compound, symmetry, case, theory, remark, result
Sr₂ScSbO₆, #87, -, DD-r2SCANH, -, calculated energy gap 6.88 eV
TiPtSSe₃, #156, -, r2SCAN+D3(BJ), without LO-TO splitting, top zone-centre optical mode 329 1/cm
GaPO₄, #63, lattice parameters set to GaVO₄ values, r2SCAN+D3(BJ), without LO-TO splitting, top zone-centre optical mode 1080 1/cm
Hf₂S, #194, uniaxial strain ∥ [112̄0]: -1.2%, DFT (LDA), -, atomic volume 18.3 Å3/atom
Ga, Cmcm, at 3 GPa, PET-OMat-S (machine-learned potential), -, lowest optical-branch frequency at the BZ center (negative for an imaginary mode) 59.19 1/cm
Ca2AuN, R3m, -, PET-MAD-S 1.6 (machine-learned potential), -, "C44 30.10 GPa; Hill-averaged Poisson ratio 0.281; polycrystalline P-wave velocity 4.157 km/s; speed of sound (shear waves, polycrystal) 2.294 km/s; θ_D from elastic constants 279.9 K"
VNb₃C₂N₂, #123, -, rev-vdW-DF2, -, DOS within ~0.2 eV of E_F 0.538 states/eV per atom
Al3GaO4, P1, -, r2SCAN+D3(BJ), -, ⟨ε_∞⟩ 3.888; directionally averaged long-wavelength refractive index 1.972
LaSe2, Immm, -, PET-OMat-S (machine-learned potential), -, formation energy per atom -1.71 eV per atom
Nb₄Ta₃TiSi₄, #12, -, PET-OMat-S (machine-learned potential), -, θ_D from elastic constants 400.0 K
FrBr₂, #12, -, LAK, doubtful: it includes the strain energy of another functional's geometry, formation energy per atom -1.48 eV per atom
ordered PbS₀.₄Se₀.₄Te₀.₂, #160, -, DFT-PBEsol, -, atomic volume 28.2 Å3/atom